First-principles data

1. orthorhombic Y2ZrNiCu2Al3 (space group Amm2, no. 38): GGA-PBEsol Θ_D (elastic) 333.0 K
2. orthorhombic ordered In0.75Al0.25As0.5Sb0.5 (space group Cmm2, no. 35): GGA-PBEsol Θ_D (elastic) 227.8 K
3. BaInGeH (space group P3m1): GGA-PBEsol Θ_D (elastic) 272.2 K
4. cubic CoGeSi (space group F-43m, no. 216): GGA-PBEsol Θ_D (elastic) 396.1 K
5. tetragonal YNiP2 (space group I-4m2, no. 119): HSE Θ_D (elastic) 529.7 K
6. rhombohedral Sc2In2Al3N7 (space group R3m, no. 160): GGA-PBEsol Θ_D (elastic) 748.7 K
7. rhombohedral thallium indium disulfide (TlInS2) (space group R3m, no. 160): GGA-PBEsol Θ_D (elastic) 222.0 K
8. rhombohedral ZnAlPSe (space group R3m, no. 160): GGA-PBEsol Θ_D (elastic) 368.7 K
9. tetragonal ordered In0.5Ga0.5Ni (space group P4/mmm, no. 123): GGA-PBEsol Θ_D (elastic) 331.6 K
10. Y2Si3N6 (space group C2/m): PET-OMat-S (machine-learned potential) Θ_D (elastic) 606.7 K
11. MgAuZn2 (space group P4/mmm): GGA-PBEsol Θ_D (elastic) 227.5 K
12. TiO2(B) (space group C2/m): PET-OMAD-S (machine-learned potential) Θ_D (elastic) 596.1 K; vs experimental value: TiO2 (rutile, P42/mnm): Debye temperature = 780 K (low-temperature limit)
13. Li2Mg2AlGaO6 (space group C2): GGA-PBEsol Θ_D (elastic) 846.8 K
14. tetragonal Rb2HgSiSe4 (space group I-42m, no. 121): HISS Θ_D (elastic) 154.7 K
15. monoclinic Na2Ag3Br5 (space group C2/m, no. 12): GGA-PBEsol Θ_D (elastic) 169.3 K
16. BaTiWO6 (space group P312): HSE Θ_D (elastic) 353.1 K
17. LiHgBiF6 (space group P3): r²SCAN Θ_D (elastic) 275.9 K
18. orthorhombic YZn3Ru2 (space group Cmmm, no. 65): HSE Θ_D (elastic) 341.3 K
19. thortveitite-type scandium disilicate: GGA-PBEsol Θ_D (elastic) 682.5 K
20. tetragonal Cs3AuI2 (space group I4/mmm, no. 139): GGA-PBEsol Θ_D (elastic) 88.58 K
21. orthorhombic SrGa2Se2Te2 (space group Cccm, no. 66): GGA-PBEsol Θ_D (elastic) 198.3 K
22. monoclinic NiPdAg2O4 (space group P2/m, no. 10): PET-OMAD-S (machine-learned potential) Θ_D (elastic) 320.6 K
23. orthorhombic ordered TiTa0.5Nb0.5C2 (space group Pmm2, no. 25): GGA-PBEsol Θ_D (elastic) 774.9 K
24. tetragonal Li2RaGeSe4 (space group I-42m, no. 121): GGA-PBEsol Θ_D (elastic) 206.2 K